O3 adsorbed on α-cristobalite SiO2(101) with 4.9 Cl per nm², coverage 0.61 per nm², reacted: O3Cl (with Cl from the surface, on Si) | r2SCAN+rVV10 (remark: not checked against measurements; other products may be lower) | reactive adsorption energy from the gas (negative if exothermic) -0.51 eV
monoclinic hafnia [P21/c, #14], Si_Hf-Sn_Hf complex, charge -1, spin 1/2, about C1 symmetry, nucleus: O with 2 Hf at 2.04 to 2.06 Å and 1 Sn at 2.16 Å, 2.16 Å from the atom with the most spin | HSE06 (remark: this charge is never the stable one) | p-projected spin magnetization within the atom's PAW sphere 0.039 electrons
the aqueous conversion of [Ti(C6H4O2)2(OH)(H2O)]⁻ (distorted octahedral, singlet, ligand bound by 4 phenolic O) to [Ti(C6H4O2)2(OH)]⁻ (square pyramidal, singlet, ligand bound by 4 phenolic O), balanced by liquid water; ligand, in any protonation state: catecholate | PBE0-D3(BJ)/SMD//B3LYP-D4 with no outer waters (remark: not checked against measurements) | standard ΔG at 25 °C -1.0 kJ/mol
freestanding Hf0.5Zr0.5O2 membrane with (-101) faces and 8 cation layers, derived from the monoclinic P21/c polymorph, 1 NH3 adsorbed on each side of the slab per 35 Å² cell, alternating Hf and Zr cation planes | r2SCAN+rVV10 (remark: not checked against measurements) | deviation of the cation interplanar spacing d_2,3 from its bulk value (planes indexed from the surface, averaged over the two film surfaces) -0.8 % | deviation of the cation interplanar spacing d_3,4 from its bulk value (planes indexed from the surface, averaged over the two film surfaces) 0.9 %
amorphous InZnO_x (In/Zn = 5/1), O atom (bonded to 4 In; 3.95 Å from the defect) at interstitial H (charge -1; as a hydroxyl; nearest metals In at 2.6 Å, In at 2.6 Å, In at 2.7 Å, Zn at 2.9 Å and In at 2.9 Å) | r2SCAN (remark: such values missed their lab check; a learned potential made the glass; it may ionize in a larger cell; metals trap two of the electrons, and in HSE06 such forms are almost never as stable as charge +1; includes a lasting rearrangement of the glass) | ¹⁷O QCC (C_Q) 0.97 MHz | EFG asymmetry parameter η 0.14
SiH3SiH2SiH2* → SiH2SiH2* + SiH3* on the Sc/Si-terminated ScSi(010) surface (lattice parameters c < a < b) | harmonic transition-state theory on optB88-vdW//rev-vdW-DF2 (remark: the same calculation in rev-vdW-DF2 missed its lab check on barriers; an adsorbate has partly split) | log10 k_fwd (s⁻¹) at 200 °C 8.1 | log10 k_fwd (s⁻¹) at 300 °C 8.8 | log10 k_fwd (s⁻¹) at 400 °C 9.4
ordered PbZr0.5Ti0.5O3 [R3m, #160], point defect Ir_Pb, lattice site of multiplicity 3 and Wyckoff letter a, bonded to 9 O, bond lengths averaging 2.77 Å | DD-RSH-CAM (remark: a lower state may be missing) | E_ZPL (electron capture, initial charge 0) 2.22 eV | Franck–Condon shift for electron capture at charge 0 0.97 eV | mean energy of the phonons coupled to electron capture by a center of charge 0 62 meV | lower bound on the Huang–Rhys factor S for electron capture in charge state 0 15.5 | classical barrier for nonradiative electron capture in the 0 charge state 0.40 eV | E_em (radiative e⁻ capture, initial charge 0) 1.25 eV
tetragonal P42/nmc Hf0.5Zr0.5O2 with Al and V substituting 9.38% and 9.38% of the cations, respectively, fully relaxed, single Hf13Zr13Al3V3O64 SQS | LDA (remark: the same calculation in r2SCAN+rVV10 missed its lab check; the tetragonal cell is distorted, and is tetragonal only on average) | ε_r^S (static, mean) 29.5 | smallest eigenvalue of the static ε_r tensor at zero strain change 19.4 | middle eigenvalue of the static dielectric tensor at fixed strain 28.6 | highest principal component of the static clamped-strain permittivity 40.4
the reaction 1/2 [Cu(iPr-amd)]2(g) + 1/4 [Al(CH3)3]2(g) → Cu(s) + 1/2 Al(iPr-amd)(CH3)2(g) + 1/2 CH3CH(CH3)NC(CH3)NC(CH3)CH3(g) + 1/2 CH4(g), iPr-amd: N,N'-diisopropylacetamidinate | rev-vdW-DF2 (remark: this method missed its lab check, putting depositions too far uphill) | electronic reaction energy ΔE_r -0.88 eV | ΔG at 200 °C with each gas at 1 bar -1.57 eV | ΔG at 300 °C with each gas at 1 bar -1.70 eV | ΔG at 400 °C with each gas at 1 bar -1.83 eV
rhombohedral BTO, point defect Au_Ba | G0W0@r2SCAN + r2SCAN relaxation energies (remark: spin-orbit coupling matters here, and is left out; less sure for a partly filled d or f shell; the carriers may be the host's own; a charge may not be stable; the host's gap is unsure; a doubtful quasiparticle; not converged with the cell's size; not checked against measurements) | (+3/+2) triple donor level above the valence band 0.00 eV
amorphous 2:3:1 indium-gallium-zinc oxide, O atom (bonded to 1 Ga and 2 Zn; 3.83 Å from the defect) at an O vacancy (charge +2; the missing O was bonded to 1 In and 2 Ga; nearest metals In at 1.9 Å, Ga at 2.5 Å, Ga at 2.6 Å, Ga at 3.0 Å and Ga at 3.3 Å) | r2SCAN (remark: such values missed their lab check; a learned potential made the glass) | ¹⁷O QCC (C_Q) 4.60 MHz | EFG asymmetry parameter η 0.46
atomic I adsorbed on Al-terminated RuAl(100) precovered with 5.6 I per nm², 1.07 nm² cell | rev-vdW-DF2 (remark: this method missed its lab check on clean surfaces) | adsorption energy (negative values indicate binding) -2.43 eV | ΔΔE_ads vs. clean surface (positive = weaker binding) 0.69 eV